Calculated properties

Compound, Symmetry, Functional, G [GPa], Modulus of elasticity [GPa]
Rh2 Zn3, I4/mmm, DFT (r2SCAN), 68, 180
CaGe2O5, P-1, r²SCAN+rVV10, 71, 182
In1 O3 Sc1, R3̄, DFT (r2SCAN), 77, 204
Ge1 In4 Sb2 Te1, I4̄2m, DFT (r2SCAN), 21, 55
Bi3 Os1 Th4, P2/c, r²SCAN+rVV10, 32, 83
Cd1 Mg2 S2 Se1, P3m1, r²SCAN+rVV10, 47, 117
Co1 Cu1 Ge2 Ni1, P3m1, DFT (r2SCAN), 56, 149
C1 Ge1 V2, P6₃/mmc, DFT (r2SCAN), 108, 273
Br2 Ge1 Y2, R3̄m, r²SCAN+D4, 16, 39
N2 Ti3, R3̄c, DFT (r2SCAN), 143, 358
L21 ErCu₂In, -, DFT (r2SCAN), 47, 122
S2 Si1, P2₁/c, r²SCAN+D4, 11, 26